Formula, Space group, Case, Functional, Remark, Result, experiment
K2Pd2Sb, "P4/nmm, tetragonal", -, DFT-r2SCAN, -, formation energy -0.27 eV/atom, -
Ca2AlGe2, Ibam, -, DFT-r2SCAN, -, G 20 GPa; elastic modulus 53 GPa, -
Sr3P4, Fdd2, -, DFT-HSE06, -, computed bandgap energy 1.50 eV, -
Hf3FeCo8, "R-3m, rhombohedral", -, DFT-r2SCAN, -, computed bandgap energy 0.00 eV, -
NaOCN(11-26) slab, "R3m, rhombohedral", -, r2SCAN+rVV10, -, surface energy 0.46 J m-2, -
VZn6, Fm-3m, (311) surface, r2SCAN+rVV10, -, surface energy 1.46 J m-2, -
PtBiSb, "P2_13, cubic", -, DFT-PBEsol, -, atomic volume 23.9 Å³/atom, -
Na2Se2O7, P-1, -, DFT-r2SCAN, -, formation energy -1.16 eV/atom, "Na2Se2O7 (phase not stated): formation enthalpy = -1.2456 eV/atom (single crystal, 298.15 K, calorimetry)"
Co5Ir2, "C2/m, monoclinic", -, DFT-r2SCAN, -, equilibrium crystal shape (ECS) elongation 1.06; equilibrium crystal shape (ECS) flatness 1; Wulff-averaged surface energy 2.305 J m-2; E_f of a 5 nm nanoparticle 0.261 eV/atom; sphericity of the equilibrium crystal shape 0.93, -
Nb4MoSn2Si(001) slab, "I4/mcm, tetragonal", -, DFT-r2SCAN, -, surface energy 1.87 J m-2, -
Tb3Be2Ge4, "C2/m, monoclinic", -, DFT-r2SCAN, 4f levels left out, computed bandgap energy 0.00 eV, -
CuScS2, "P3m1, trigonal", -, r2SCAN+rVV10, -, formation energy -1.50 eV/atom, -
CdMn31N32, "I4/mmm, tetragonal", -, DFT-r2SCAN, -, formation energy -0.54 eV/atom, -
Ca2MnO4, "I4/mmm, tetragonal", -, DFT-r2SCAN, -, density ρ 4.12 g cm⁻³; signed distance to the hull of all other phases (positive above) 6 meV atom⁻¹; atomization energy per atom 5.49 eV/atom, "density = 4.067 g/cm³ (K2NiF4 type, powder, 298 K, from measured lattice constants, X-ray density)"
4H-SiC, -, -, DD-RSH-CAM, -, computed bandgap energy 3.36 eV, "band gap = 3.23 eV (4H, 300 K)"
Cr5Si(100) slab, "Cmmm, orthorhombic", no spin, DFT-r2SCAN, -, vacuum work function 4.94 eV, -
CdAl2O4, "R-3, rhombohedral", -, DFT-r2SCAN, -, atomic volume 13.4 Å³/atom, -
B20 NiSi, "P2_13, cubic", dilute Sb solute, DFT-r2SCAN, -, ΔH_sol(Sb) 2.45 eV; enthalpy of solution of Sb at saturation 2.45 eV; volume change per Sb solute atom 12.5 Å³, -
Pr4OsAg, F-43m, -, r2SCAN+rVV10, -, atomic volume 28.2 Å³/atom, -
Ge3Sb2O9, "P6_3/m, hexagonal", -, r2SCAN+rVV10, -, ε_s 8.3, -
Mo3I8, "P2_1/c, monoclinic", -, r2SCAN+rVV10, -, net spin moment 0.00 μ_B/atom, -
Ba3InN, "C2/m, monoclinic", -, r2SCAN+rVV10, -, "site magnetic moment (max.) 0.54 μ_B; magnetization 0.00 T; absolute spin polarisation at the Fermi level 0.00 %; lowest energy among non-FM spin configurations, referenced to FM -55 meV per magnetic atom", -
Cu16AlB15Se32, I-4, (110) surface, DFT-r2SCAN, -, surface energy 0.29 J m-2, -
GaGe2Sb, "I-42d, tetragonal", Cl interstitial defect, a hydrogen-like model (on r2SCAN+rVV10's band mass), a hydrogen-like estimate, "donor energy level below the bottom of the conduction band 0.00 eV; deepest defect transition level, from the nearer of the VBM and CBM 0.00 eV", -
Cd3ZnS4, P-43m, -, DD-RSH-CAM with spin-orbit coupling, -, computed bandgap energy 2.90 eV, -
ScNbGe, "P4/nmm, tetragonal", -, DFT-r2SCAN, -, G 44 GPa; elastic modulus 117 GPa, -
Nb3Te, Pm-3n, -, DFT-r2SCAN, -, density ρ 9.22 g cm⁻³; signed distance to the hull of all other phases (positive above) 29 meV atom⁻¹; atomization energy per atom 5.62 eV/atom; electronic DOS g(E_F) 0.51 per eV per atom, -
LaIr2Al9, I41/amd, -, DFT-r2SCAN, -, density ρ 6.36 g cm⁻³; signed distance to the hull of all other phases (positive above) 20 meV atom⁻¹; atomization energy per atom 4.86 eV/atom; electronic DOS g(E_F) 0.37 per eV per atom, -
GdV3O9, C2/c, -, DFT-HSE06, -, computed bandgap energy 4.23 eV, -
tetragonal La2CoO4, "I4/mmm, tetragonal", -, r2SCAN+U, -, bulk modulus B_0 153 GPa, -
Ba2Zr3MoF20, "P1, triclinic", -, DFT-HSE06, -, computed bandgap energy 3.67 eV, -
Hf7N8, "Fm-3m, cubic", -, DFT-r2SCAN, -, bulk modulus B_0 251 GPa, -